Computed values

Compound & Symmetry & System & Theory & Result \\
\hline
Au₄Ag₄Li₃ & Cm & - & vdW-DF-cx & N(E) within ~0.4 eV of E_F 0.257 states/eV per atom \\
CaPb7Se8 & P4/mmm & far pair & PBEsol & energy of the pair relative to the two isolated defects -0.046 eV \\
Ga₅Mg & R32 & neutral vacant Ga site (next to 10 Ga and 2 Mg), 24-atom cell & HSE06 & N(E) within ~0.4 eV of E_F 0.336 states/eV per atom \\
Zn₄HgS₃Te₂ & R3m & (112̄0) slab, 4.1 Å film & HSE12 & calculated smallest direct gap 3.425 eV \\